the aqueous cleavage of the Si-N bond of Si(CH3)2(NH2)-NHSiH3 (a cluster model of SiCN) by water, 3 further explicit waters, in pure water, direct path with no adduct by r2SCAN-D4/SMD//B3LYP-D4 (remark: this method missed its lab check) -> Gibbs free energy of association of the separated reactants into the reactant complex at 25 °C 12.3 kJ mol⁻¹, G(TS) − G(separated reactants) at 25 °C for forming Si-O, breaking Si-N and transferring H 110.3 kJ mol⁻¹, ΔG_PC relative to isolated reactants (T = 25 °C) -23.1 kJ mol⁻¹
Al + Xe system (two neutral atoms in free space), lowest state found, referenced to the free atoms by scalar-relativistic r2SCAN (remark: not checked against measurements) -> pair interaction energy at an interatomic distance of 3.25 Å 0.019 eV, pair interaction energy at an interatomic distance of 3.5 Å -0.021 eV